| formula | case | theory | remark | stable charge state q at EF = EV (amorphous In3GaZn2O8) [e] | q at EF = E_CBM of amorphous In3GaZn2O8 [e] |
|---|---|---|---|---|---|
| Ga on Hf's site near the interface of amorphous HfO2 on amorphous In3GaZn2O8 | 1.9 Å into the amorphous HfO2 from interface 1, at a site bonded to 8 O | r2SCAN | one site in one model; shallow levels aren't counted; includes a wider rearrangement of the stack | 1 | -1 |